Q: What does r2SCAN give for pyrochlore Y2Ge2O7 (space group Fd-3m)?
A: The ΔE(VB1–VB2) is 0.00 eV.

Task: estimate the r2SCAN+rVV10 result for BiLaSe$_{3}$ (space group Pnma).
Answer: ΔE(VB1–VB2) 0.00 eV

Q: What does r2SCAN+rVV10 give for indium(II) sulfide (InS) (space group P6$_{3}$/mmc)?
A: The ΔE(VB1–VB2) is 0.95 eV.

Q: What does r2SCAN+rVV10 give for Ba3Ta2Se8 (space group P2)?
A: The ΔE(VB1–VB2) is 0.08 eV.

Q: What does r2SCAN give for Br$_{2}$In$_{2}$O$_{5}$Ra$_{3}$ (space group I4/mmm)?
A: The ΔE(VB1–VB2) is 0.00 eV.

Q: What does r2SCAN+rVV10 give for C$_{36}$H$_{44}$ (space group P$\bar{1}$)?
A: The ΔE(VB1–VB2) is 0.13 eV.

Q: What does r2SCAN give for Cs$_{2}$F$_{12}$In$_{3}$Tl (space group R$\bar{3}$m)?
A: The ΔE(VB1–VB2) is 1.38 eV.

Q: What does r2SCAN+rVV10 give for BrNaORb$_{2}$ (space group P4/mmm)?
A: The ΔE(VB1–VB2) is 0.00 eV.